Ho4IrIn in F-43m by r2SCAN meta-GGA => energy of formation -0.7 eV per atom
α-Na₂Si₂O₅ by r2SCAN meta-GGA => energy of formation -2.7 eV per atom [experimental value: formation enthalpy = -589.22 kcal/mol (α, 298 K, form stable above 951 K)]
hexagonal Zr₃GeN₂ in P6₃/mmc, No. 194 by r2SCAN meta-GGA => energy of formation -1.5 eV per atom
SrPd4Ag in F-43m by r2SCAN meta-GGA => energy of formation -0.3 eV per atom
Rb3Ce2ScS6 in C2/m by r2SCAN+rVV10 => energy of formation -2.1 eV per atom
orthorhombic Pb₂CuNpS₅ in Cmc2₁, No. 36 by r2SCAN meta-GGA => energy of formation -0.9 eV per atom
tetragonal Sc₂Mg₂AuCd₃ in P4̄m2, No. 115 by r2SCAN meta-GGA => energy of formation -0.4 eV per atom
ScIrPtZn in F-43m by r2SCAN meta-GGA => energy of formation -0.8 eV per atom